DFT results

| Compound | Symmetry | System | Functional | Remark | ⁶⁷Zn principal hyperfine coupling constant (smallest in magnitude) [MHz] | Middle ⁶⁷Zn A-tensor principal value (ordered by magnitude) [MHz] | Largest-magnitude principal value of the ⁶⁷Zn hyperfine tensor [MHz] |
|---|---|---|---|---|---|---|---|
| InGaZnO4 | P2/m | Sn–vacancy defect pair (Sn_Ga–V_Ga), Ga and Zn ordered in rows, charge -1, spin 1/2, about C1 symmetry, nucleus: Zn with 4 O at 1.91 to 1.98 Å, 2.3 Å from the atom with the most spin | HSE06 | this charge is never the stable one; the isotropic part lacks core polarization | -19.3 | -27.3 | -30.0 |
| ZnO | - | Ga–vacancy defect pair (Ga_Zn–V_Zn), charge 0, spin 1/2, about C1 symmetry, nucleus: Zn with 4 O at 1.92 to 2.01 Å, 2.01 Å from the atom with the most spin | HSE06 | the isotropic part lacks core polarization | -13.1 | -19.1 | -20.2 |